compound & symmetry & system & method & remark & formation energy [eV] \\
\hline
Mg2Cd2S3Se & Cmmm & neutral Cd vacancy, 32-atom cell, from the pure elements & LDA & doubtful: it includes the strain energy of another functional's geometry & 2.64 \\
Y6Bi2Sb3Te & C2/m & neutral Y interstitial, 36-atom cell, from the pure elements & PET-OMAD-S (machine-learned potential) & - & 3.84 \\
CaRh$_2$Al$_2$ & No. 129 & neutral V$_{\mathrm{Rh}}$ center (5-fold site), 30-atom supercell, elemental reference states & PBEsol & - & 1.93 \\
Ba2Pt4Ga3Sb & C222 & neutral Ga vacancy (4-fold site), 30-atom cell, from the pure elements & rMS-RPBEl & doubtful: it includes the strain energy of another functional's geometry & 1.24 \\
Sc$_5$Si$_3$ & No. 193 & neutral V$_{\mathrm{Sc}}$ center (15-fold site), 32-atom supercell, Si-rich conditions & LDA & doubtful: it includes the strain energy of another functional's geometry & 2.36 \\
ScAlN$_2$ & No. 25 & neutral V$_{\mathrm{N}}$ center (site 6 of 6), 48-atom supercell, elemental reference states & HSE06 & doubtful: it includes the strain energy of another functional's geometry & 4.42 \\
BaZn$_2$GeSi & No. 107 & neutral Si$_{\mathrm{Zn}}$ center, 25-atom supercell, elemental reference states & PBEsol & - & 0.88 \\
FeAl3Si2 & I4cm & neutral Al vacancy (9-fold site), 24-atom cell, from the pure elements & mBEEF & - & 1.32 \\
Y$_2$ScGa$_9$ & No. 123 & neutral Y$_{\mathrm{i}}$ center, 24-atom supercell, elemental reference states & r2SCAN+SOC & doubtful: it includes the strain energy of another functional's geometry & 1.43 \\
PtNi3GeSi3 & R3 & neutral Pt vacancy, 32-atom cell, from the pure elements & LDA & doubtful: it includes the strain energy of another functional's geometry & 1.12 \\
Mg7In2Ga & P3m1 & neutral Ga vacancy, 70-atom cell, from the pure elements & HSE06 & doubtful: it includes the strain energy of another functional's geometry & 1.00 \\
LaCu$_2$BiO$_2$Te$_2$ & No. 99 & neutral V$_{\mathrm{Te}}$ center (site 2 of 2), 32-atom supercell, elemental reference states & r2SCAN+rVV10 & doubtful: it includes the strain energy of another functional's geometry & 2.94 \\
PtAu$_3$ & No. 25 & neutral C$_{\mathrm{i}}$ center, 32-atom supercell, Pt-rich conditions & vdW-DF-C09 & doubtful: it includes the strain energy of another functional's geometry & 2.36 \\
TaNbW$_2$S$_8$ & No. 156 & neutral V$_{\mathrm{W}}$ center (site 2 of 2), 36-atom supercell, elemental reference states & r2SCAN & doubtful: it includes the strain energy of another functional's geometry & 5.61 \\
MgRh$_2$In & No. 123 & neutral V$_{\mathrm{Mg}}$ center, 32-atom supercell, elemental reference states & HSE06 & doubtful: it includes the strain energy of another functional's geometry & 3.88 \\
KNa$_2$YCl$_6$ & No. 146 & neutral Y$_{\mathrm{Na}}$ center (site 2 of 2), 30-atom supercell, elemental reference states & AM05 & doubtful: it includes the strain energy of another functional's geometry & 2.19 \\
ScZnGa5 & P4/mmm & neutral Ga-on-Zn antisite, 28-atom cell, from the pure elements & r2SCAN & - & 0.47 \\
Sr$_2$NiCuP$_2$ & No. 187 & neutral V$_{\mathrm{P}}$ center (next to 3 Cu), 24-atom supercell, elemental reference states & r2SCAN+SOC & - & 3.49 \\
CrTiWN$_3$ & No. 156 & neutral V$_{\mathrm{W}}$ center, 24-atom supercell, elemental reference states & vdW-DF2 & doubtful: it includes the strain energy of another functional's geometry & 0.34 \\
HfTi$_4$MoN$_6$ & No. 12 & neutral V$_{\mathrm{N}}$ center (next to 2 Hf and 4 Ti), 36-atom supercell, elemental reference states & BEEF-vdW & doubtful: it includes the strain energy of another functional's geometry & 2.68 \\
Bi2Sb4SeTe8 & P3m1 & neutral Bi-on-Te antisite (site 3 of 8), 45-atom cell, from the pure elements & rVV10 & - & 1.10 \\
LaScAl$_4$ & No. 12 & neutral V$_{\mathrm{Sc}}$ center, 36-atom supercell, elemental reference states & HSE06 & doubtful: it includes the strain energy of another functional's geometry & 1.57 \\
Ag3Cu & P4/nmm & neutral Ag vacancy (site 2 of 3), 32-atom cell, Cu-rich & r2SCAN & - & 0.84 \\
Zr2Ti2NbN5 & R3m & neutral Zr vacancy (site 2 of 2), 40-atom cell, from the pure elements & r2SCAN & doubtful: the cells may differ in a second way, such as a distortion that only some of them made, so their differences needn't come from the stated change & 2.38 \\
Ra2LuSbO6 & Fm-3m & neutral O interstitial, 30-atom cell, from the pure elements & r2SCAN & - & 4.13 \\
MnFeNi2 & P4/mmm & neutral Mn-on-Fe antisite, 32-atom cell, from the pure elements & PBEsol & - & -0.22 \\
YPt2Ge2 & P4/nmm & neutral C interstitial, 30-atom cell, from the pure elements & optB88-vdW & doubtful: it includes the strain energy of another functional's geometry & 2.67 \\
Ca2PdAl3 & R-3m & neutral Al-on-Ca antisite, 24-atom cell, from the pure elements & r2SCAN & - & 1.48 \\
TiMo3Se2Te6 & P3m1 & neutral Te vacancy (site 3 of 6), 36-atom cell, from the pure elements & r2SCAN+SOC & doubtful: it includes the strain energy of another functional's geometry & 2.60 \\
AcTlI & - & neutral Tl$_{\mathrm{I}}$ center in a sheet, 24-atom supercell, elemental reference states & r2SCAN+rVV10 & doubtful: it includes the strain energy of another functional's geometry & 4.30 \\
Cd$_5$ZnSe$_6$ & No. 156 & neutral V$_{\mathrm{Se}}$ center (site 1 of 6), 36-atom supercell, elemental reference states & HSE06 & doubtful: it includes the strain energy of another functional's geometry & 3.08 \\
hexagonal Laves phase MgIr$_2$ & - & neutral V$_{\mathrm{Ir}}$ center (12-fold site), 36-atom supercell, Ir-rich conditions & optPBE-vdW & doubtful: it includes the strain energy of another functional's geometry & 0.69 \\